| compound | space group | experiment | functional | result |
|---|---|---|---|---|
| NaCl-type SnTe | - | band gap 0.3 eV (0 K) | GW (G0W0@HSE06) | calculated energy gap 0.22 eV |
| Ir3 Mn1 Sc2 | #194 | - | DFT (r2SCAN) | net magnetization 0.00 Bohr magnetons per atom |
| Al1 Ba2 Sb1 Te5 | #62 | - | r2SCAN+rVV10 | mean atomic volume 36.2 Å³/atom |
| Cd2 Mg1 Te4 Zn1 | #82 | - | r2SCAN+rVV10 | mean Bader basin volume V_Bader of Mg 7.6 Å³; mean Bader basin volume V_Bader of Cd 24.4 Å³; mean Bader basin volume V_Bader of Zn 17.1 Å³; mean Bader basin volume V_Bader of Te 46.7 Å³ |